Computed values

| Compound | Space group | System | Functional | Remark | Ionization energy [eV] | measured |
|---|---|---|---|---|---|---|
| disodium acetylide | Immm | (0 1 0) surface, 8.1 Å thick film | DFT-PBEsol | - | 5.14 | - |
| Li3Ba2NbN4 | C2/c | (001) surface, 19.1 Å film | optB88-vdW | - | 3.31 | - |
| germanium ditelluride | I-42d | (1 1 0) surface, 20.5 Å thick film | HSEsol+SOC | - | 5.03 | - |
| rubidium potassium carbide RbKC2 | Pnma | (0 1 0) surface, 5.7 Å thick film | DFT (LDA) | - | 3.61 | - |
| silver sulfide Ag2S3 | Fdd2 | (1 0 0) surface, 12.0 Å thick film | DFT-HSE06 | - | 6.06 | - |
| SiBiTe3 | R-3 | atomically thin sheet, 3 layers thick | rev-vdW-DF2 | - | 5.19 | - |
| InAl3As2Sb2 | P3m1 | (11-20) surface, 6.4 Å film | DFT-r2SCAN | - | 5.28 | - |
| Sr2CoReO6 | P21/c | (010) surface, 11.0 Å film | DFT-r2SCAN | not the ground state; doubtful | 4.52 | - |
| Cs3H2F | I4/mmm | (1 0 0) surface, 10.8 Å thick film | HSEsol | - | 3.35 | - |
| Ca3SiO4Br2 | P-1 | (1 1 0) surface, 8.8 Å thick film | r2SCAN+rVV10 | - | 6.10 | - |
| Ruddlesden-Popper distrontium titanate | I4/mmm | (1 0 0) surface, 5.8 Å thick film | r2SCAN+SOC | - | 3.97 | - |
| lithium magnesium indium oxide LiMgInO3 | Imm2 | (0 1 0) surface, 6.4 Å thick film | MGGAC | - | 5.75 | - |
| potassium calcium bromide K2CaBr4 | - | film, in (100) orientation,, around 12 Å in thickness, indices relative to the ordered structure's axes, outermost Br exchanged for I | DFT-PBEsol | - | 5.85 | - |
| magnesium cadmium chloride MgCd2Cl6 | - | atomically thin sheet | DFT-r2SCAN | - | 8.34 | - |
| CdLiPSe4 | I-4 | (1 0 0) surface, 12.4 Å thick film | MGGAC | - | 6.56 | - |
| PtS2Cl2 | C2/m | atomically thin sheet, 4 layers thick | r2SCAN+rVV10 | - | 7.04 | - |
| Ruddlesden-Popper Fe2Sr3O6 | - | (1 0 1) surface, 3.7 Å thick film | r2SCAN+rVV10 | not the ground state | 4.44 | - |
| zirconium titanium tin sulfide ZrTiSnS6 | - | neutral Sn vacancy defect in a sheet, supercell of 36 atoms | DFT-HSE06 | - | 6.96 | - |
| CoCa2TeO6 | P21/c | (0 1 0) surface, 11.2 Å thick film | DFT-PBEsol | - | 5.07 | - |
| stishovite (silicon(IV) oxide) | P42/mnm | (1 0 0) surface, 8.4 Å thick film | DFT-HSE06 | - | 9.97 | SiO2 (amorphous): ionisation energy = 9.4 eV |
| B4PAs2Sb | Cm | (0 1 0) surface, 6.8 Å thick film | DFT-r2SCAN | - | 5.46 | - |
| Ga2SeS | R3m | atomically thin sheet, 3 layers thick | PBE0@PBE | doubtful | 5.91 | - |
| Sn3Se3S | P21/m | atomically thin sheet, thickness 1 layer | DFT (LDA) | - | 5.10 | - |
| manganese gallium oxide | C2/m | (0 1 0) surface, 7.5 Å thick film | DFT-PBEsol | not the ground state | 4.23 | - |